Calculated properties

Within PBEsol, HfSiO4 (P21) is found to have an average distance from the Si site to its 7 nearest neighbors of 2.048 Å.